Calculated properties

compound; space group; functional; result
In3GaAlN5; R3m; r2SCAN meta-GGA; ΔEf -0.40 eV per atom
Mg2CdZn2Se5; Imm2; r2SCAN meta-GGA; electron band mass 0.16 m_e